DFT results

ScMnGa$_4$ (No. 51) by r²SCAN -> mean Sc Bader volume 11.1 Å3, mean Mn Bader volume 13.7 Å3, mean Ga Bader volume 18.1 Å3
K$_3$NaU$_2$Te$_6$ (No. 12) by r²SCAN+rVV10 -> calculated band gap in the semiconducting spin channel 2.28 eV
InHfSbO$_6$ (No. 163) by r²SCAN+SOC -> VB spin splitting 0.00 meV, spin-splitting coefficient α$_{VB}$ 0.00 eV Å, conduction-band spin splitting 0.00 meV, spin-splitting coefficient α$_{CB}$ 0.00 eV Å
In4SnBi (Pmmn) by r²SCAN -> In 5s partial density of states at the Fermi level per eV per In atom 0.11, In 5p partial density of states at the Fermi level per eV per In atom 0.30, Sn 5s partial density of states at the Fermi level per eV per Sn atom 0.061, Sn 5p partial density of states at the Fermi level per eV per Sn atom 0.50, Bi 6s partial density of states at the Fermi level per eV per Bi atom 0.046, Bi 6p partial density of states at the Fermi level per eV per Bi atom 0.46
GdIn3S6 (P21/m) by r²SCAN -> electron occupation of the 3p subshell per sulfur atom 4.7, DOS-weighted average of E − E$_{VBM}$ over occupied S 3p states -2.32 eV
Y2NiPt3Si4 (P-4m2) by r²SCAN -> ħω_p 4.77 eV, √⟨v_F²⟩ 5.52 ×10⁵ m/s, ρ$_{0λ}$ product 12.6 ×10⁻¹⁶ Ω m², lowest plasma frequency ω$_p$ 3.74 eV, plasma frequency along the direction where it is highest 5.21 eV, resistivity × MFP along the best axis 10.5 ×10⁻¹⁶ Ω m²
potassium iodate (KIO$_3$) (No. 161) by HSE -> calculated min. direct gap 4.08 eV, calculated band gap including spin-orbit coupling 3.85 eV, calculated min. direct gap (incl. SOC) 3.85 eV [measured: KIO3 (P1): optical gap 4.02 eV (single crystal, 298 K, optical absorption edge)]
RbMnTc2O8 (P-3) by r²SCAN -> net spin moment 0.33 μB per atom